DFT results

Crystal; Symmetry; System; Functional; Remark; Result
ZrSn2S2Se4; C2/m; -; mTASK; doubtful; hole mass (harmonic mean over directions) 0.446 m_e
Te3SeO8; C2; -; r²SCAN; doubtful; hole mass (harmonic mean over directions) 2.387 m_e
CaOCl; C2/m; sheet, 3 layers; r2SCAN+D3(BJ)-ATM; -; hole mass (harmonic mean over directions) 1.755 m_e
PbGe3Sn8S8Te2Se2; Cm; -; r²SCAN; -; hole mass (harmonic mean over directions) 0.277 m_e
Sr3SeTe2; P-3m1; -; GGA-PBEsol; doubtful: it relaxed to a cell whose proportions differ from the given one's by over 8%; hole mass (harmonic mean over directions) 0.362 m_e
NaBC; P-6m2; -; GGA-PBEsol; -; "hole mass (harmonic mean over directions) 0.360 m_e; shear modulus (Hill average) 110.8 GPa; Young's modulus (Hill average) 262.9 GPa; elastic constant C11 496.7 GPa; elastic constant C12 75.42 GPa; elastic constant C13 3.50 GPa"
KClF2; R-3m; -; r²SCAN; doubtful; hole mass (harmonic mean over directions) 3.376 m_e
W2S3Te; P2/m; free-standing 2D crystal, number of layers: 1; r2SCAN+D3(BJ); doubtful; hole mass (harmonic mean over directions) 2.859 m_e
CsPbCl2Br; P4/mbm; -; GGA-PBEsol; -; "hole mass (harmonic mean over directions) 0.235 m_e; shear modulus (Hill average) 9.17 GPa; Young's modulus (Hill average) 24.16 GPa; elastic constant C11 29.82 GPa; elastic constant C12 17.87 GPa"
LiAl4InS4Se4; P-42m; -; SCAN+rVV10; -; hole mass (harmonic mean over directions) 1.266 m_e
Mg2TaN3; C2/c; -; BLYP; -; hole mass (harmonic mean over directions) 0.637 m_e
CaMnCl6; C2; sheet, 2 layers; r²SCAN; doubtful; hole mass (harmonic mean over directions) 8.295 m_e